DFT results

HSEsol gives the molybdenum iodide MoI$_2$ [Cmce, orthorhombic] a Mo spin magnetic moment m$_s$ of 0.00 μB.
r2SCAN gives the molybdenum germanide Mo$_5$Ge$_3$ [P6$_3$/mcm, hexagonal] a Mo spin magnetic moment m$_s$ of 0.18 μB.
rev-vdW-DF2 predicts that the molybdenum nitride Mo$_2$N [I4$_1$/amd, tetragonal] has a Mo spin magnetic moment m$_s$ of 0.00 μB.
rev-vdW-DF2 predicts that Ir3Ge7-type Mo$_3$Sb$_7$ has a Mo spin magnetic moment m$_s$ of 0.00 μB.